Computed values

1. amorphous InGaZnO4 of low density (5.24 g/cm³), In atom (bonded to 6 O at 2.08 to 2.63 Å), defect-free, quenched sample 7: r²SCAN (remark: such values missed their lab check, which had only other elements; a learned potential made the glass) quadrupole coupling C_Q of ¹¹⁵In 202 MHz, field-gradient asymmetry η 0.40